formula, symmetry, case, functional, calculated VBM–CBM gap [eV]
PtRhMo2, Cmmm, -, PBEsol+SOC, 0.00
Sr3Ge2O7, I4/mmm, -1.5% uniaxial strain along [110], DFT-PBEsol, 1.67
Cu2SiTe3, Cc, -, hybrid DFT (HSE06), 1.03
CoRh2MgC, P4/mmm, -, MS-B86bl, 0.00